compound, space group, system, functional, result
Sc4Au2TlCd, "P4/mmm, No. 123", 1 + 1 superlattice, hybrid DFT (HSE06), density of states within about 0.4 eV of the Fermi energy 0.522 states/eV per atom
TiPtPdAu, "I-4m2, No. 119", -, LAK, density of states within about 0.4 eV of the Fermi energy 0.418 states/eV per atom
Sc4CoZnAlGa, "R3m, No. 160", 1 + 1 superlattice, DFT-PBEsol, density of states within about 0.4 eV of the Fermi energy 0.585 states/eV per atom; spin polarisation near the Fermi level 6.13 %; maximum local spin moment 0.864 μB
Zr2SnPt, "C2/m, No. 12", 4 + 4 superlattice, HSE12s, density of states within about 0.4 eV of the Fermi energy 0.528 states/eV per atom